Computed values

Calculations on gaseous GaMe(SH) (name: methyl(sulfanyl)gallium) with ωB97X-D3(BJ) yield a distance between the gallium and carbon atoms of 1.989 Å, a distance between the gallium and sulfur atoms of 2.224 Å and a θ(C–Ga–S) of 115 deg.
With ωB97X-D3(BJ), we obtain for gaseous GaMe2(OSiH3) (name: dimethyl(siloxo)gallium) a centre-to-ligand Ga–C distance of 1.952 Å, a distance between the gallium and oxygen atoms of 1.804 Å, a θ(C–Ga–C) of 133 deg, a smallest angle subtended at gallium by its carbon and oxygen neighbours of 112 deg and a max. bond angle C-Ga-O of 115 deg.
Calculations on gaseous GaMe2(SiH3) with PBE0-D3(BJ) yield a coordination bond length Ga-C, central atom to ligand of 1.964 Å, a coordination bond length Ga-Si, central atom to ligand of 2.411 Å, an intrinsic atomic orbital charge on the central Ga of 0.71 e and a Bader charge of the central Ga atom of 1.02 e.
With ωB97X-D3(BJ), we obtain for gaseous GaMe2(NH2) (name: amidodimethylgallium) a centre-to-ligand Ga–C distance of 1.967 Å, a distance between the gallium and nitrogen atoms of 1.826 Å, a θ(C–Ga–C) of 126 deg and a θ(C–Ga–N) of 117 deg.
With PBE0-D3(BJ), we obtain for gaseous GaMe2(OAc) a coordination bond length Ga-C, central atom to ligand of 1.944 Å, a coordination bond length Ga-O, central atom to ligand of 2.033 Å, an intrinsic atomic orbital charge on the central Ga of 1.05 e and a Bader charge of the central Ga atom of 1.51 e.
Calculations on gaseous GaMe3(NMe3) (name: trimethyl(trimethylamine)gallium) with ωB97X-D3(BJ) yield a centre-to-ligand Ga–C distance of 1.995 Å, a distance between the gallium and nitrogen atoms of 2.173 Å, a θ(C–Ga–C) of 116 deg and a θ(C–Ga–N) of 101 deg.
With ωB97X-D3(BJ), we obtain for gaseous GaMe2⁺ (singlet, cation of: dimethylgallium) a centre-to-ligand Ga–C distance of 1.904 Å and a θ(C–Ga–C) of 180 deg.
With ωB97X-D3(BJ), we obtain for gaseous GaMe2(SH)⁺ (doublet, cation of: dimethyl(sulfanyl)gallium) a centre-to-ligand Ga–C distance of 1.927 Å, a distance between the gallium and sulfur atoms of 2.509 Å, a θ(C–Ga–C) of 154 deg and a θ(C–Ga–S) of 103 deg.